hexagonal SrAgAs in P6_3/mmc, #194
functional: r²SCAN
Ag 4d electron count per atom (filled states): 9.9
mean energy of the filled silver 4d states measured from the valence band edge: -5.46 eV
As 4s electron count per atom (filled states): 1.8
mean energy of the filled arsenic 4s states measured from the valence band edge: -11.21 eV
As 4p electron count per atom (filled states): 4.7
mean energy of the filled arsenic 4p states measured from the valence band edge: -2.76 eV

tetragonal SrYIn in I4/mmm, #139
functional: r²SCAN
Y 4d electron count per atom (filled states): 2.0
normalized first moment of the occupied Y 4d projected density of states about EF: -1.24 eV
In 5s electron count per atom (filled states): 1.4
normalized first moment of the occupied In 5s projected density of states about EF: -5.44 eV
In 5p electron count per atom (filled states): 2.9
normalized first moment of the occupied In 5p projected density of states about EF: -1.30 eV